Calculated properties

r²SCAN gives PbTiTeO6 in P312 a lowest zone-center optical phonon frequency (negative if imaginary) of 60.80 cm^-1, an average ε∞ of 4.677 and a directionally averaged long-wavelength refractive index of 2.163.

CHGNet 0.3.0 (machine-learned potential) gives Ga4BAs5 in I-4m2 (-2% [100] uniaxial strain) a lowest zone-center optical phonon frequency (negative if imaginary) of 21.90 cm^-1.

MACE-MPA-0 (machine-learned potential) gives LaZnSi in I41md a lowest zone-center optical phonon frequency (negative if imaginary) of 83.44 cm^-1.

GGA-PBEsol gives NiCuGa2 in I-4m2 a lowest zone-center optical phonon frequency (negative if imaginary) of 129.7 cm^-1.